According to MACE-MPA-0 (machine-learned potential), carbon on the nitrogen site (next to 3 Hf and 3 Zr) in rhombohedral Hf2N3Zr2 (R3m) (-0.8% biaxial strain in the (0001) plane (indexed on the ordered cell), 1 in 12) has a substitution energy of 1.24 eV.
According to WC, bismuth on the hafnium site (next to 6 Se) in trigonal HfSSe (P-3m1) (1/12 substitution) (remark: doubtful: it includes the strain energy of another functional's geometry) has a substitution energy of 4.09 eV.
At the DFT (PBEsol) level, sulfur on the arsenic site in hexagonal trirubidium arsenide (Rb3As) (P63/mmc) (1/6 substitution) (remark: doubtful: it includes the strain energy of another functional's geometry) shows a substitution energy of -1.43 eV.
At the rev-vdW-DF2 level, Bi substituting for Mo (next to 6 S) in MoSSe (P-6m2) (1 in 8) shows a substitution energy of 5.32 eV.
According to AM05, zinc on the cadmium site in rhombohedral cadmium metasilicate (CdSiO3) (R32) (1/8 substitution) (remark: doubtful: it includes the strain energy of another functional's geometry) has a substitution energy of -1.13 eV.
According to PBE+D3, gallium on the tin site in B1 tin monocarbide (1/16 substitution) (remark: doubtful: it includes the strain energy of another functional's geometry) has a substitution energy of -0.06 eV.
According to DFT (PBEsol), Sr substituting for K (10-fold site) in K4HgP2 (R-3m) (1 in 16) (remark: doubtful) has a substitution energy of -0.36 eV.
At the revPBE level, Mn substituting for Co in CoNiSi4 (P4/mmm) (1 in 4) (remark: doubtful: it includes the strain energy of another functional's geometry) shows a substitution energy of 1.07 eV.
According to PET-OMat-S+D3(BJ) (machine-learned potential), Se substituting for I (next to 2 Cd) in CdMgBr2I2 (Pmm2) (1 in 8) has a substitution energy of 1.74 eV.
At the DFT-LDA level, cadmium on the aluminum site (14-fold site) in monoclinic Al3Cu2Ir (C2/m) (1/12 substitution) (remark: doubtful: it includes the strain energy of another functional's geometry) shows a substitution energy of 0.80 eV.
At the DFT (PBEsol) level, iron on the beryllium site in hexagonal AsBeNa (P63/mmc) (1/8 substitution) (remark: doubtful: it includes the strain energy of another functional's geometry) shows a substitution energy of 1.87 eV.
At the DFT (PBE) level, Mg substituting for Y (site 2 of 2) in Y2LuScO6 (P3m1) (1 in 8) shows a substitution energy of 4.67 eV.
At the optB88-vdW level, Cl substituting for S in Hf2SSeTe2 (P3m1) (1 in 4) (remark: doubtful: it includes the strain energy of another functional's geometry) shows a substitution energy of -0.10 eV.
According to DFT (PBE), carbon on the boron site (next to 6 B) in boron subarsenide (B6As) (1/24 substitution) has a substitution energy of 2.98 eV.
At the DFT (PBEsol) level, cobalt on the copper site in sulvanite-type copper vanadium selenide (1/12 substitution) shows a substitution energy of 0.46 eV.
At the DFT (PBEsol) level, phosphorus on the vanadium site in orthorhombic CrMgO4V (Imma) (1/4 substitution) shows a substitution energy of 2.73 eV.
At the SevenNet-l3i5 (machine-learned potential) level, oxygen on the fluorine site (next to 1 Ba, 2 F and 2 Sr) in monoclinic BaF2I2Sr (P21/m) (1/8 substitution) shows a substitution energy of 3.15 eV.
According to DFT (PBE), titanium on the yttrium site in tetragonal B2C2Y (P4/mbm) (1/8 substitution) has a substitution energy of 2.01 eV.
According to DFT (PBEsol), Zr substituting for Ti in TiMoAl6 (P4/mmm) (under -1.2% of biaxial strain in the (001) plane, 1 in 4) has a substitution energy of 0.02 eV.
According to r2SCAN meta-GGA, lanthanum on the zirconium site in orthorhombic Mg2O4Zr (Imma) (1/4 substitution) (remark: doubtful: it includes the strain energy of another functional's geometry) has a substitution energy of 4.44 eV.
At the DFT (PBE) level, germanium on the indium site (site 2 of 2) in trigonal InN2Sc (P-3m1) (1/9 substitution) shows a substitution energy of 0.61 eV.
According to r2SCAN meta-GGA, gallium on the silicon site (next to 4 Mo, 5 Si and 1 W) in orthorhombic Mo2Si6W (C222) (1/24 substitution) has a substitution energy of 0.10 eV.
At the r2SCAN meta-GGA level, zirconium on the niobium site in tetragonal NbRh (P4/mmm) (1/16 substitution) (remark: doubtful) shows a substitution energy of -0.51 eV.
At the DFT-LDA level, carbon on the nitrogen site (site 2 of 3) in rhombohedral AlB6N7 (R3) (1/28 substitution) (remark: doubtful: it includes the strain energy of another functional's geometry) shows a substitution energy of 5.15 eV.